Calculated properties

In experiments on CaS (Fm-3m), the formation enthalpy is -482 kJ/mol, or -2.5 eV/atom (cubic).
Q: What does r²SCAN give for rock salt CaS in Fm-3m?
A: The formation energy per atom is -2.5 eV atom⁻¹.

Task: estimate the r²SCAN result for Ga27SiAs26 in F-43m.
Answer: formation energy per atom -0.4 eV atom⁻¹

Q: What does r2SCAN+rVV10 give for SrGaGeH in P3m1?
A: The formation energy per atom is -0.6 eV atom⁻¹.

Task: estimate the r2SCAN+rVV10 result for the calcium iridium silicide CaIr2Si2 in I4/mmm.
Answer: formation energy per atom -1.0 eV atom⁻¹